Simulation summary

Within LAK on r2SCAN geometries, an O atom (bonded to 1 In and 2 Ga; 3.30 Å from the defect) at an O vacancy holding one H (charge +1; as H on metal; the missing O was bonded to 2 In and 1 Ga; nearest metals Ga at 1.8 Å, In at 2.3 Å, In at 2.7 Å, Zn at 3.2 Å and In at 3.5 Å) in amorphous InGaZnO4 with a low mass density of 4.75 g cm⁻³ (remark: such values missed their lab check; a learned potential made the glass) is found to have a quadrupole coupling C_Q of ¹⁷O of 4.62 MHz.